Computed values

subsurface interstitial O under the Si/Ti-terminated TiSi(210) surface, axes b < c < a, the most weakly bound atom of an adsorbed layer of 10.3 O atoms/nm² (10 per cell), with the others left on the surface, most stable site 2.15 to 4.3 Å deep; r2SCAN+rVV10 on rescaled rev-vdW-DF2 geometries (remark: the same calculation in rev-vdW-DF2 missed its lab check on pure metals); ΔE relative to on-surface O: 2.19 eV
zero-bias junction of FE Hf0.5Zr0.5O2(001) (Pca2_1) with N-terminated TiN(111) on both sides, 8 cation planes thick, ordered alloy, rock-salt TiN strained to fit the film, abrupt single-domain model, polarization counted from cubic fluorite, with 1 O removed for each outermost cation at its top interface; LDA on r2SCAN+rVV10 geometries (remark: not checked against measurements; an electrode reconstructed; such voltages were far off in lab checks, mostly with the wrong sign); built-in potential at zero displacement field (top minus bottom electron barrier): -1.19 V
germanium [Fd-3m], ordered alloy with Si on 1 of 16 Ge sites, neutral Ge15Si supercell, space group F-43m, (111)[11-2] shear, all other stress components relaxed; RPBE; true shear stress τ at γ = 21%: 5.04 GPa; true shear stress τ at γ = 24.5%: 5.06 GPa; true shear stress τ at γ = 28%: 4.98 GPa; true shear stress τ at γ = 31.5%: 4.92 GPa
a-Ga-Zn-O (cation ratio Ga:Zn = 1:5), 12 non-hydroxyl O atoms (those within 4 Å of the defect) at interstitial H (charge +1; as a hydroxyl; nearest metals Zn at 2.5 Å, Zn at 2.5 Å, Ga at 2.7 Å, Zn at 2.9 Å and Zn at 3.3 Å); r2SCAN (remark: not checked against measurements; a learned potential made the glass; without the cell's charged background, about 0.2 eV higher per unit of positive charge); mean initial-state chemical shift in O 1s binding energy with respect to the same sites in the defect-free host: 0.06 eV